Calculated properties

Al$_7$BN$_8$ (space group Cm), $\mathrm{Be_{B}}$ defect by r2SCAN with HSE06 band edges (remark: further charges may be stable) → zero phonon line (electron capture at charge 0) 4.02 eV, relaxation energy (electron capture at charge 0) 1.05 eV, mean phonon energy (electron capture at charge 0) 69 meV, lower bound on the Huang Rhys factor (electron capture at charge 0) 15.1, classical barrier to nonradiative capture (electron capture at charge 0) 2.11 eV, emission peak if radiative (electron capture at charge 0) 2.98 eV
WO$_3$ (space group Pbcn), $\mathrm{Nd_{W}}$ defect by r2SCAN with HSE06 band edges (remark: further charges may be stable) → zero phonon line (electron capture at charge -2) 1.65 eV, relaxation energy (electron capture at charge -2) 1.43 eV, mean phonon energy (electron capture at charge -2) 61 meV, lower bound on the Huang Rhys factor (electron capture at charge -2) 23.4, classical barrier to nonradiative capture (electron capture at charge -2) 0.01 eV
NH4CsF2 (space group Pnma), H vacancy, site 8d at 0.17 0.55 0.44 by r2SCAN with HSE06 band edges → zero phonon line (electron capture at charge 0) 4.47 eV, relaxation energy (electron capture at charge 0) 2.51 eV, mean phonon energy (electron capture at charge 0) 108 meV, classical barrier to nonradiative capture (electron capture at charge 0) 0.38 eV, emission peak if radiative (electron capture at charge 0) 1.96 eV, emission width at 300 K (electron capture at charge 0) 1.24 eV
Tl$_3$Cu$_3$Ta$_2$S$_8$ (space group C2), $\mathrm{Ta_{Cu}}$ defect, Wyckoff position 4c at (0.13, 0.25, 0.68) by r2SCAN+rVV10 with HSE06 band edges → zero phonon line (hole capture at charge 0) 1.44 eV, relaxation energy (hole capture at charge 0) 0.24 eV, mean phonon energy (hole capture at charge 0) 23 meV, lower bound on the Huang Rhys factor (hole capture at charge 0) 10.7, classical barrier to nonradiative capture (hole capture at charge 0) 1.48 eV, emission peak if radiative (hole capture at charge 0) 1.20 eV
SrAl2O4 (space group P21), Pr on Sr's site, site 2a at 0.2 0 0.03 by r2SCAN with HSE06 band edges (remark: further charges may be stable) → zero phonon line (hole capture at charge 0) 5.05 eV, relaxation energy (hole capture at charge 0) 1.02 eV, mean phonon energy (hole capture at charge 0) 64 meV, lower bound on the Huang Rhys factor (hole capture at charge 0) 16.0, classical barrier to nonradiative capture (hole capture at charge 0) 3.99 eV, emission peak if radiative (hole capture at charge 0) 4.04 eV
CdInPSe (space group R3m), $\mathrm{V_{Cd}}$ defect by r2SCAN+rVV10 with HSE06 band edges (remark: further charges may be stable) → zero phonon line (electron capture at charge -1) 0.43 eV, relaxation energy (electron capture at charge -1) 0.51 eV, mean phonon energy (electron capture at charge -1) 15 meV, lower bound on the Huang Rhys factor (electron capture at charge -1) 33.3, classical barrier to nonradiative capture (electron capture at charge -1) 0.00 eV
Ba$_2$CaPd$_3$O$_6$ (space group Fmmm), $\mathrm{N_{O}}$ defect, 16m site at (0, 0.12, 0.19) by r2SCAN with HSE06 band edges → zero phonon line (electron capture at charge 0) 1.59 eV, relaxation energy (electron capture at charge 0) 0.52 eV, mean phonon energy (electron capture at charge 0) 47 meV, lower bound on the Huang Rhys factor (electron capture at charge 0) 11.1, classical barrier to nonradiative capture (electron capture at charge 0) 0.55 eV, emission peak if radiative (electron capture at charge 0) 1.07 eV
Sr4Ta2O9 (space group P63/m), Ti on Ta's site by r2SCAN with HSE06 band edges → zero phonon line (electron capture at charge 0) 4.70 eV, relaxation energy (electron capture at charge 0) 1.61 eV, mean phonon energy (electron capture at charge 0) 49 meV, classical barrier to nonradiative capture (electron capture at charge 0) 1.48 eV, emission peak if radiative (electron capture at charge 0) 3.09 eV, emission width at 300 K (electron capture at charge 0) 0.77 eV
Ge3SeS2 (space group P21/m), As on Ge's site, site 2e at 0.34 0.25 0.83 by r2SCAN+rVV10 with HSE06 band edges (remark: further charges may be stable) → zero phonon line (hole capture at charge -1) 0.59 eV, relaxation energy (hole capture at charge -1) 0.30 eV, mean phonon energy (hole capture at charge -1) 20 meV, lower bound on the Huang Rhys factor (hole capture at charge -1) 15.1, classical barrier to nonradiative capture (hole capture at charge -1) 0.07 eV
Sc$_6$MoO$_{12}$ (space group R$\bar{3}$), $\mathrm{Mo_{Sc}}$ defect by r2SCAN with HSE06 band edges (remark: further charges may be stable) → zero phonon line (hole capture at charge +2) 2.87 eV, relaxation energy (hole capture at charge +2) 0.96 eV, mean phonon energy (hole capture at charge +2) 74 meV, lower bound on the Huang Rhys factor (hole capture at charge +2) 13.0, classical barrier to nonradiative capture (hole capture at charge +2) 0.95 eV, emission peak if radiative (hole capture at charge +2) 1.91 eV
RbYO$_2$ (space group R$\bar{3}$m), $\mathrm{Cr_{Y}}$ defect by r2SCAN with HSE06 band edges → zero phonon line (electron capture at charge +1) 3.26 eV, relaxation energy (electron capture at charge +1) 1.12 eV, mean phonon energy (electron capture at charge +1) 61 meV, lower bound on the Huang Rhys factor (electron capture at charge +1) 18.4, classical barrier to nonradiative capture (electron capture at charge +1) 1.02 eV, emission peak if radiative (electron capture at charge +1) 2.14 eV
K3Au3Sb2 (space group R-3m), substitutional Tb on the Au site by r2SCAN+rVV10 with HSE06 band edges → zero phonon line (electron capture at charge +2) 0.86 eV, relaxation energy (electron capture at charge +2) 0.13 eV, emission peak if radiative (electron capture at charge +2) 0.73 eV, emission width at 300 K (electron capture at charge +2) 0.19 eV